{"compound": "oxygen vacancy with incorporated sulfur near the interface between amorphous Al2O3 and the amorphous InGaZnO4 beneath it", "system": "0.6 Å into the a-Al2O3 from interface 1", "method": "TASK", "remark": "one site in one model; one charge is only metastable; the passivant doesn't stay bonded at the defect; includes a wider rearrangement of the stack; the same calculation in HSE06 missed its lab check", "(+3/+2) charge transition level above the a-InGaZnO4 VBM [eV]": -0.05}